Simulation summary

Nb9FeRu2 [C2/m] was studied in HSE06, where its calculated band gap equals 0.00 eV.

Within PBEsol, CrB-type YSi [Cmcm] (-0.8% uniaxial strain along [100]) is found to have a calculated band gap of 0.00 eV. Experimentally, unstrained YSi (Cmcm) has a band gap of 0 eV (metallic, no gap).

Au4 Ti1 [I4/m] (+1.6% biaxial strain in the (110) plane) was studied in r2SCAN, where its calculated band gap equals 0.00 eV.

Ca2 O3 Ta1 [C2/m] (on the lattice of Ca2VO3) was studied in HSEsol (remark: doubtful: a missing or small moment may come from starting with too little spin, or none), where its calculated band gap equals 0.00 eV.

ScRh2NiB [P4/mmm] (+1.5% biaxial strain in the (110) plane) was studied in r2SCAN, where its calculated band gap equals 0.00 eV.

Mg4AgCu [I422] was studied in r2SCAN+SOC, where its calculated band gap equals 0.00 eV.

Within CAM-B3LYP, In1 O8 Sc1 W2 [P-3m1] (at 4 GPa) is found to have a calculated band gap of 6.60 eV.

Au4 Hf1 Zn1 [Cmmm] was studied in PBEsol, where its calculated band gap equals 0.00 eV.

Within PBE0, Cu2O [Pn-3m] (+3% biaxial strain in the (110) plane) is found to have a calculated band gap of 2.65 eV. Experiment gives unstrained Cu2O (Pn-3m) a band gap of 2.2 eV (0 K).

CsKCd2P2 [C2/m] was studied in r2SCAN+D3(BJ)-ATM, where its calculated band gap equals 0.77 eV.

Within r2SCAN+rVV10, Cs1 K2 O8 P2 Sc1 [P-3m1] is found to have a calculated band gap of 4.78 eV.

Within PBEsol, Be1 Mn4 Se2 Te3 [Cm] (on the lattice of BeCd4Se2Te3) (remark: doubtful: the gap is so narrow that the bands may be crossed or inverted) is found to have a calculated band gap of 0.03 eV.